DFT results

We ran RPBE//rev-vdW-DF2 on the formation of TiCl* and HCl* from TiCl2* and H* on the silicon-terminated TiSi(210) surface (indexed with b < c < a) (remark: this method puts whole depositions too far uphill) and found that its reaction energy E_rxn, non-interacting separate adsorbates is 2.14 eV. We ran optB88-vdW//r2SCAN+rVV10 on the reaction [C4H9N]H* + Ru(EtCp)2 → [C4H9N]Ru(EtCp)* + EtCpH (Ru(EtCp)2 = bis(ethylcyclopentadienyl)ruthenium) at a full inhibitor layer of butylamine (bound by BuNH2 → C4H10N* + ½ H2; 5.6 per nm²) on clean TiN(100) (A = 1.78 nm² per cell) (remark: not checked against measurements; a structure isn't fully relaxed; from a constrained structure, not a true saddle; its electronic state is in doubt) and found that its activation energy from the adsorbed state is 7.52 eV. We ran HSE06 on r2SCAN geometries on an O atom (bonded to 2 In and 2 Zn; 2.68 Å from the defect) at interstitial H (charge -1; as H on metal; nearest metals Zn at 1.7 Å, In at 1.9 Å, Zn at 2.9 Å, In at 2.9 Å and In at 3.4 Å) in amorphous InGaZnO4 of low density (5.53 g/cm³) (remark: such values missed their lab check; a learned potential made the glass; usually not the lowest form at this charge) and found that its ¹⁷O C_Q is 1.80 MHz. When Hf(NMe2)4 adsorbed on fluorinated monoclinic HfO2(001), with 7.6 bridging F per nm² (associative (non-dissociative) adsorption at 0.95 nm⁻²) is calculated with RPA+rSE@PBEsol//r2SCAN+rVV10 (remark: not checked against measurements; one of several forms of this termination; the surface is metastable, as it has a lower form), the binding energy to the surface (negative if bound) is -3.78 eV.